Computed values

Compound  Case  Theory  Remark  Result
shorted metal-ferroelectric-metal structure of Pca2_1 ZrO2(001) with Mo(110) as top and bottom electrodes  8 cation planes thick, bcc Mo strained to fit the film, abrupt single-domain model, polarization counted from cubic fluorite, with 1/2 O removed and 1/2 F added for each outermost cation at its top interface, polarized away from the top interface  PBEsol on r2SCAN+rVV10 geometries  not checked against measurements  out-of-plane electric field in the film (negative if it opposes the polarization) 0.2 MV/cm
dicobalt hexacarbonyl tert-butylacetylene adsorbed on bare hexagonal La2O3(0001)  associative (non-dissociative) adsorption at 0.83 nm⁻²  r2SCAN+rVV10  -  largest change in Co-Co bond length on adsorption 0.055 Å